We ran r2SCAN on heavily aluminum-doped 4H-SiC (P6_3mc) with 0.781% carbon-site substitution (3.8×10²⁰ cm⁻³) (periodic array of neutral dopants, site beside 4 Si (quasi-cubic), at the undoped r2SCAN lattice, site symmetry 3m, no spin-orbit coupling) (remark: not checked against measurements; another form is close in energy, and other methods may prefer it) and found that its magnetic moment per impurity atom is 1 μB, its μ(Al) is 0.13 μB and its magnetic moment μ$_{NN}$ on the neighbors of Al is 0.20 μB.
When a pair made of an Al substitutional on Sn and a Zn substitutional on Sn in tetragonal rutile SnO$_{2}$ (charge -2, spin 1/2, about Cs symmetry, nucleus: Sn with 6 O at 2.06 to 2.10 Å, 3.56 Å from the atom with the most spin) is calculated with DD-PBE0 on HSE06 geometries, the Voronoi atomic spin population ρ is 0.000 electrons.
When RhCl(PF3)2 + SiH2Cl2 → Rh(SiHCl2)(PF3)2 + HCl (silylation, gas phase) is calculated with transition-state theory with Eckart tunneling on r2SCAN-D4//ωB97X-D3(BJ) (remark: not checked against measurements; overstated, as the saddle lies below the reactants), the log10 rate constant (cm3 molecule-1 s-1, 100 °C, high-P limit) is -12.5 and the log10 rate constant (cm3 molecule-1 s-1, 200 °C, high-P limit) is -13.0.
When a pair made of a Be substitutional on Si and an O interstitial in 4H-SiC (4H polytype, charge -1, spin 1/2, on the quasi-cubic site of Si, about Cs symmetry, nucleus: Si with 1 O at 1.67 Å and 3 C at 1.83 to 1.87 Å, 2.49 Å from the atom with the most spin) is calculated with DD-PBE0 on HSE06 geometries (remark: the isotropic part lacks core polarization), the ²⁹Si isotropic hf coupling (A$_{xx}$ + A$_{yy}$ + A$_{zz}$)/3 is -49.3 MHz and the anisotropic part b of the silicon-29 hyperfine interaction (where A∥ = a + 2b) is -2.26 MHz.
When RuOF$_{4}$* → RuOF$_{3}$* + F* on Ru(0001) precovered with 15.7 Zn/nm² (1.02 nm² cell) is calculated with optB88-vdW//rev-vdW-DF2 (remark: the same calculation in rev-vdW-DF2 missed its lab check on clean surfaces' barriers; the barrier may be far too high, as the path may not begin at the reactant's lowest pose; it binds differently on the clean surface), the change in transition-state energy from the clean surface, with both energies relative to the gas is 1.84 eV.
We ran HSE06 on a pair made of a Nb substitutional on Hf and an Y substitutional on Hf in monoclinic HfO$_{2}$ (in its lowest form at each charge) (remark: the supercell may bias an open shell's anisotropy; not checked against measurements) and found that its minimum principal component of the elastic dipole tensor, charge state -1, Fermi level at the valence band maximum (positive for expansion) is 4.0 eV, its second-largest principal value of the elastic dipole tensor P$_{ij}$ at q = -1 with the Fermi level at the valence band edge (positive sign for expansion) is 6.2 eV and its maximum eigenvalue of the elastic dipole tensor P$_{ij}$ for q = -1 and E$_{F}$ = E$_{VBM}$ (positive = expansive) is 10.0 eV.
We ran r2SCAN+rVV10//rev-vdW-DF2 on the reaction 2 Al(CH3CH(CH2)CH3)3(g) + 1/2 [Cu(iPr-amd)]2(g) → CuAl(s) + Al(CH3CH(CH2)CH3)2(iPr-amd)(g) + 4 CH3C(CH2)CH3(g) + 2 H2(g) (iPr-amd: N,N'-diisopropylacetamidinate) (remark: this method missed its lab check, putting depositions too far uphill) and found that its reaction energy without zero-point or thermal corrections is 0.39 eV, its reaction free energy ΔG(T = 200 °C, p$_{i}$ = 1 bar for each gas) is -3.28 eV, its reaction free energy ΔG(T = 300 °C, p$_{i}$ = 1 bar for each gas) is -3.93 eV and its reaction free energy ΔG(T = 400 °C, p$_{i}$ = 1 bar for each gas) is -4.58 eV.
We ran HSE06 on O interstitial close to the Ge(001)/GeO$_{2}$ interface (1.2 Å into the Ge from interface 1, bonded to 2 Ge at charge 0, bonded to 2 Ge at charge -2) (remark: one site in one model; its rebonding leaves an atom further out short of a bond; its depth differs with its charge) and found that its total spin magnetic moment (q = -1) is 1 μB, its d(O–Ge), shortest bond of the O atom, q = -1 is 1.768 angstrom, its IAO charge of the O atom, charge state -1 is -0.86 e and its Hirshfeld spin moment of the Ge atom carrying the most spin, charge state -1 is 0.38 μB.
When the reaction Ni(Me-amd)2* → Ni(Me-amd)* + Me-amd* on Ni/Si-terminated NiSi(111) precovered with 5.2 Cl per nm² (1.54 nm² cell, Me-amd: N,N'-dimethylacetamidinate) is calculated with harmonic transition-state theory on rev-vdW-DF2 (remark: this method missed its lab check on clean surfaces' barriers; the layer rearranges into a higher form than its reference, and a lower one may exist; the saddle has no imaginary mode on a rigid slab; the surface itself rearranges; the search may have missed a lower arrangement of the layer; may be too fast, as any rise to the separated fragments isn't counted), the log10 of the rate constant of the forward reaction in s⁻¹ at 200 °C is 11.5, the log10 of the rate constant of the forward reaction in s⁻¹ at 300 °C is 11.7 and the log10 of the rate constant of the forward reaction in s⁻¹ at 400 °C is 11.9.
We ran r2SCAN on diffusion of the interstitial O along the Σ3 (112)[1$\bar{1}$0] symmetric tilt grain boundary in CsCl-type IrAl (remark: not checked against measurements) and found that its migration barrier in the easiest direction minus the bulk's, plus the segregation energy is -0.55 eV.
When the gas-phase ligand exchange BHCl2 + SiH4 → BH2Cl + SiH3Cl is calculated with PW6B95-D3(BJ)//ωB97X-D3(BJ) (remark: not checked against measurements), the singlet TS enthalpy relative to isolated reactants (T = 298 K) is 74.0 kJ/mol.
When the band of the rock of NH2 bonded to two Si (one mode per cell) at the reacting site before the step N-MoCl4* + NH3 → N-MoCl3(NH2)* + HCl (earlier: MoCl5 binds at N-H and loses Cl as HCl; one surface proton had also moved) on β-Si$_{3}$N$_{4}$(0001) with NH$_{2}$ and NH coverages of 6.0 and 6.0 nm⁻² (1.5 nm² cell) is calculated with r2SCAN+rVV10 (remark: not checked against measurements; less sure, as it couples to atoms that were held), the IR intensity per cell from the dynamic dipole normal to the surface is 6.5 km/mol.
When the reaction (Cp)* → cyclo[CCHCHCHCH]* + H* on Al-terminated Ni2Al3(10-11) is calculated with rev-vdW-DF2 (remark: not checked against measurements), the ΔE$_{rxn}$ (species adsorbed separately) is 0.04 eV.
We ran ωB97M-V//ωB97X-D3(BJ) on the gas-phase ion-pair formation e⁻ + Ti(OtBu)4 → Ti(OtBu)3⁺ + OtBu⁻ + e⁻ (remark: not checked against measurements) and found that its thermodynamic threshold energy at 0 K is 8.69 eV.
We ran LAK on r2SCAN geometries on a Ga atom (bonded to 4 O at 1.83 to 1.85 Å) in amorphous Ga-Zn-O with Ga:Zn = 5:1 (defect-free, quenched sample 8) (remark: such values missed their lab check; a learned potential made the glass) and found that its ⁷¹Ga quadrupole coupling C_Q (eQV_zz/h) is -18.5 MHz.
When the reaction of H$_{3}$PO$_{4}$ with Si(OH)$_{2}$F–OSi(OH)$_{3}$ (model compound for SiO$_{2}$) that cleaves the Si–O linkage in aqueous solution (2 further explicit waters, etchant at 1 mol/L, associative path) is calculated with B3LYP-D4/C-PCM (remark: this method missed its lab check), the Gibbs free energy increase at 25 °C between the two points that define the ωB97M-V barrier is 59.5 kJ/mol.